Simulation summary

r2SCAN and r2SCAN+rVV10 gives ZnInAlTeSe3 [P1, triclinic] (remark: signs depend on the cell's orientation) an electrons' part of the Pockels coefficient (r63) of -3.14 pm/V, an electrons' part of the Pockels coefficient (r41) of -3.19 pm/V, an electrons' part of the Pockels coefficient (r52) of -3.13 pm/V, an electrons' part of the Pockels coefficient (r23) of -0.64 pm/V, an electrons' part of the Pockels coefficient (r11) of -0.68 pm/V and an electrons' part of the Pockels coefficient (r53) of -0.50 pm/V.

DFT-r2SCAN gives Ti2NiRuSb2 [I-42d, tetragonal] (remark: signs depend on the cell's orientation) an electrons' part of the Pockels coefficient (r63) of 0.15 pm/V and an electrons' part of the Pockels coefficient (r41) of 0.15 pm/V.